Calculated properties

DFT (PBEsol) predicts that Li6BiAs (P4/mmm, tetragonal) has an electron effective mass of 0.36 m0. DFT (PBEsol) predicts that ferroelectric orthorhombic HfO2 has a hole eff. mass (directional harmonic avg.) of 1.899 m0. SevenNet-0+D3(BJ) (machine-learned potential) predicts that MgS (F-43m, cubic) (+1.5% uniaxial strain along [111], other dimensions held) has a total energy per atom referenced to zero strain of 1.547 meV per atom and an axial stress under uniaxial loading (tensile positive) of 1.488 GPa. rigid-ion Morse (force field) gives ordered Sn0.5Ge0.5O2 (Cmmm, orthorhombic) (+2.25% shear strain between [010] and [001]) a total energy per atom referenced to zero strain of 1.499 meV per atom and a τ of 2.011 GPa. DFT (r2SCAN) predicts that ScTiO3 (Pm-3m, cubic) (at 4 GPa) has a DOS within ~0.2 eV of EF of 0.520 states/eV per atom. DFT (LDA) predicts that TaCo (P-6m2, hexagonal) has a DOS within ~0.2 eV of EF of 1.594 states/eV per atom, a mean magnitude of the group velocity on the Fermi surface of 2.819 10⁵ m/s, a near-EF spin polarization of -8.32 % and a maximum local spin moment of 0.365 Bohr magnetons. PET-OMat-S (machine-learned potential) gives ordered Cd0.5Hg0.5Se (R3m, rhombohedral) a Voigt–Reuss–Hill shear modulus of 14.45 GPa, a polycrystalline Young's modulus (Hill) of 38.96 GPa, an elastic modulus C11 of 66.93 GPa, an elastic modulus C12 of 32.91 GPa, an elastic modulus C13 of 28.34 GPa and an elastic modulus C33 of 70.70 GPa. Measurements on BiNO4 (phase not stated) find a density of 4.928 g/cm³. DFT (PBE) predicts that BiNO4 (I4_1/amd, tetragonal) has a crystal density of 6.334 g/cm³, a mean distance to the closest neighbouring atom of 1.564 Å, a lattice parameter a of 7.150 Å, a c-axis lattice parameter of 5.887 Å and an avg. NN distance at the Bi site (8 neighbors) of 2.458 Å. DFT (PBEsol) predicts that ordered Ge0.25Si0.75 (R3m, rhombohedral) (+2% biaxial strain in the (0001) plane, other dimensions held) has a mean in-plane normal stress in the tension-positive convention of 4.074 GPa. DFT (PBEsol) predicts that ordered Ta1.5Nb0.5O5 (Amm2, orthorhombic) (+0.5% uniaxial strain along [100]) has a total energy per atom referenced to zero strain of 0.318 meV per atom and an axial stress under uniaxial loading (tensile positive) of 1.006 GPa. DFT (LDA) predicts that Y2GeSiO7 (Cm) (-1.5% uniaxial strain along [001]) has a calculated bandgap of 4.31 eV. HSE06@PBE predicts that Cs2BaSnI6 (P4/m, tetragonal) (+1% biaxial strain in the (001) plane) has a calculated bandgap of 2.17 eV. DFT (PBEsol) predicts that Ga2PAs (P3m1) (at 4.5 GPa) has a mean atomic volume of 20.2 Å³ per atom. DFT (r2SCAN) gives InAl2BP4 (P3m1, trigonal) (+1.5% uniaxial strain along [0001]) (remark: without LO-TO splitting) a top zone-centre optical mode of 680 cm⁻¹. PET-OMat-S (machine-learned potential) predicts that Al4Cr3C6 (R-3m) has a ΔHf of 0.14 eV per atom. MACE-MPA-0 (machine-learned potential) gives Mn3AgZn2 (Cmmm) a bulk modulus K of 96 GPa.